Calculated properties

1. YMnRuP2 (yttrium manganese ruthenium phosphide) (I-4m2): r²SCAN plasma energy 2.09 eV, RMS Fermi velocity 2.09 ×10⁵ m/s, product of resistivity and mean free path 29.6 ×10⁻¹⁶ Ω m², minimum plasma frequency 1.80 eV, ω_p,max 2.57 eV, ρλ product along the best axis 20.3 ×10⁻¹⁶ Ω m²
2. Ni3RuAl4 (P4/mmm): r²SCAN plasma energy 5.31 eV, RMS Fermi velocity 5.79 ×10⁵ m/s, product of resistivity and mean free path 11.2 ×10⁻¹⁶ Ω m², minimum plasma frequency 3.48 eV, ω_p,max 6.02 eV, ρλ product along the best axis 8.73 ×10⁻¹⁶ Ω m²
3. BaGa2Si2 (barium gallium silicide) (Cmcm): r²SCAN plasma energy 2.13 eV, RMS Fermi velocity 5.18 ×10⁵ m/s, product of resistivity and mean free path 60.0 ×10⁻¹⁶ Ω m², minimum plasma frequency 1.78 eV, ω_p,max 2.42 eV, ρλ product along the best axis 49.5 ×10⁻¹⁶ Ω m²
4. SnSbAs2 (Cm): r2SCAN+rVV10 plasma energy 7.52 eV, RMS Fermi velocity 12.2 ×10⁵ m/s, product of resistivity and mean free path 11.1 ×10⁻¹⁶ Ω m², minimum plasma frequency 2.78 eV, ω_p,max 9.17 eV, ρλ product along the best axis 7.51 ×10⁻¹⁶ Ω m²
5. PdIrSbO6 (P-31c): r²SCAN plasma energy 1.34 eV, RMS Fermi velocity 1.93 ×10⁵ m/s, product of resistivity and mean free path 56.7 ×10⁻¹⁶ Ω m², minimum plasma frequency 1.19 eV, ω_p,max 1.41 eV, ρλ product along the best axis 51.9 ×10⁻¹⁶ Ω m²
6. V2CrNi9 (P4/mmm): r²SCAN plasma energy 2.67 eV, RMS Fermi velocity 2.54 ×10⁵ m/s, product of resistivity and mean free path 22.4 ×10⁻¹⁶ Ω m², minimum plasma frequency 2.09 eV, ω_p,max 2.91 eV, ρλ product along the best axis 18.6 ×10⁻¹⁶ Ω m²
7. TaMnB2 (tantalum manganese boride) (Pnma): r²SCAN plasma energy 2.30 eV, RMS Fermi velocity 2.38 ×10⁵ m/s, product of resistivity and mean free path 23.9 ×10⁻¹⁶ Ω m², minimum plasma frequency 1.89 eV, ω_p,max 2.51 eV, ρλ product along the best axis 20.2 ×10⁻¹⁶ Ω m²
8. Hf4Ti2C3Sb3 (C2/c): r²SCAN plasma energy 4.29 eV, RMS Fermi velocity 4.93 ×10⁵ m/s, product of resistivity and mean free path 13.7 ×10⁻¹⁶ Ω m², minimum plasma frequency 3.17 eV, ω_p,max 4.76 eV, ρλ product along the best axis 11.2 ×10⁻¹⁶ Ω m²
9. HfZr2Co (Cmcm): r²SCAN plasma energy 1.87 eV, RMS Fermi velocity 1.86 ×10⁵ m/s, product of resistivity and mean free path 28.7 ×10⁻¹⁶ Ω m², minimum plasma frequency 1.39 eV, ω_p,max 2.17 eV, ρλ product along the best axis 21.8 ×10⁻¹⁶ Ω m²
10. IrPdBi6 intermetallic (R-3): r2SCAN+rVV10 plasma energy 4.31 eV, RMS Fermi velocity 6.12 ×10⁵ m/s, product of resistivity and mean free path 17.2 ×10⁻¹⁶ Ω m², minimum plasma frequency 3.83 eV, ω_p,max 4.53 eV, ρλ product along the best axis 15.8 ×10⁻¹⁶ Ω m²
11. Ir7Zn5B3 (iridium zinc boride) (Pmma): r²SCAN plasma energy 4.20 eV, RMS Fermi velocity 5.69 ×10⁵ m/s, product of resistivity and mean free path 16.8 ×10⁻¹⁶ Ω m², minimum plasma frequency 2.31 eV, ω_p,max 6.08 eV, ρλ product along the best axis 8.49 ×10⁻¹⁶ Ω m²
12. HfZr2Ni2Pt2As4 (Pm): r²SCAN plasma energy 1.14 eV, RMS Fermi velocity 1.78 ×10⁵ m/s, product of resistivity and mean free path 70.7 ×10⁻¹⁶ Ω m², minimum plasma frequency 0.76 eV, ω_p,max 1.34 eV, ρλ product along the best axis 53.2 ×10⁻¹⁶ Ω m²
13. EuCu2Si2 (europium copper silicide) (I4/mmm): r²SCAN plasma energy 4.16 eV, RMS Fermi velocity 4.32 ×10⁵ m/s, product of resistivity and mean free path 13.3 ×10⁻¹⁶ Ω m², minimum plasma frequency 3.84 eV, ω_p,max 4.74 eV, ρλ product along the best axis 9.46 ×10⁻¹⁶ Ω m²
14. La3SnO (Imm2): r2SCAN+rVV10 plasma energy 2.71 eV, RMS Fermi velocity 3.08 ×10⁵ m/s, product of resistivity and mean free path 22.5 ×10⁻¹⁶ Ω m², minimum plasma frequency 2.38 eV, ω_p,max 3.08 eV, ρλ product along the best axis 17.0 ×10⁻¹⁶ Ω m²
15. VCrSi4 (vanadium chromium silicide) (C2/m): r²SCAN plasma energy 3.33 eV, RMS Fermi velocity 3.60 ×10⁵ m/s, product of resistivity and mean free path 16.5 ×10⁻¹⁶ Ω m², minimum plasma frequency 2.39 eV, ω_p,max 4.03 eV, ρλ product along the best axis 12.4 ×10⁻¹⁶ Ω m²
16. SrPd3Ga4 intermetallic (P4/mmm): r²SCAN plasma energy 5.91 eV, RMS Fermi velocity 7.99 ×10⁵ m/s, product of resistivity and mean free path 11.8 ×10⁻¹⁶ Ω m², minimum plasma frequency 3.93 eV, ω_p,max 6.69 eV, ρλ product along the best axis 9.26 ×10⁻¹⁶ Ω m²